Simulation summary

## Sc3AsSe2 (R-3m), (01-15) surface
r²SCAN results
work function: 2.66 eV

## L12 Ni₃Cu, (111) face
r²SCAN results
work function: 4.95 eV

## intermetallic Pd₅Cu₂In₂ (P4₂/mnm), (301) face
r²SCAN results
work function: 4.71 eV

## LaMnB4 (Cmmm), (131) surface
r²SCAN results
work function: 3.23 eV